DFT results

When the (11-20) surface of UV2O6 (P-31m) (7.4 Å film) is calculated with DFT-PBEsol, the surface energy σ is 1.15 J m⁻².
We ran DFT (r2SCAN) on the (110) surface of Y2RuNi (P4/mmm) (11.9 Å film) (remark: doubtful: it includes the strain energy of another functional's geometry) and found that its surface energy σ is 1.55 J m⁻².
We ran DFT-PBEsol on Co7ReFe8 (Fd-3m, No. 227) (far configuration) (remark: doubtful) and found that its pair binding energy (negative = bound) is 0.221 eV.
When neutral Si_i in Mg2LaSi2 (P4/mmm, No. 123) (40-atom cell, chemical potentials of the pure elements) is calculated with DFT (r2SCAN), the defect formation energy is 2.53 eV.
When Ag3InSn2(010) (Cmcm, No. 63) (film 4.3 angstroms in thickness) is calculated with HSEsol (remark: doubtful: it includes the strain energy of another functional's geometry), the surface energy σ is 0.75 J m⁻².
When Ta2NbVN4 (Pmm2, No. 25) is calculated with HISS, the DOS within ~0.4 eV of EF is 0.033 states/eV per atom.
We ran rVV10 on a freestanding sheet of W2Se3Te (P2/m, No. 10) (number of layers: 2) and found that its ionization potential (IP) is 4.64 eV.
When InGa4ScN6 (Pmm2, No. 25) is calculated with hybrid DFT (HSE06), the Ga5ScN6–In5ScN6 mixing energy (Pmm2 endmembers as reference) is 14.57 meV/atom.
When SrAu2AgAl2 (P-3m1) is calculated with TM (remark: doubtful: it includes the strain energy of another functional's geometry), the formation energy per atom is -0.42 eV/atom.
When Cu substituting for Pt (site 4 of 4) in Ti4Pt4Ge3Si (R3m) (1 in 12) is calculated with DFT-PBEsol (remark: doubtful), the total spin moment per cell is 0.998 Bohr magnetons and the largest local spin magnetic moment μ_spin is 0.133 Bohr magnetons.
We ran hybrid DFT (HSE06) on a (100) film of YScGa (about 8 Å thick (on the ordered crystal's own axes), with In for the outermost Ga) and found that its DOS within ~0.2 eV of EF is 1.131 states/eV per atom.
We ran DFT-PBEsol on neutral Al_Pd in PdCuZnAl (P4mm, No. 99) (32-atom host supercell) and found that its DOS within ~0.4 eV of EF is 0.273 states/eV per atom.